Simulation summary

[r²SCAN] (2×1)-reconstructed Si(100) surface with one H per dimer atom, of which 6.8 per nm² are then replaced with I, recoil ejection of SiI from the surface, outward momentum normal to the surface imparted to the entire SiI moiety, attached via 3 Si–Si bonds with its Si lying 2.45 Å beneath the topmost atom, 1.18 nm² simulation cell, 0 K: mean d_Si-Si to the surface prior to the kick = 2.39 Å, d_Si–I (intragroup, before kick) = 2.46 Å, initial net Bader charge of the group = -0.03 e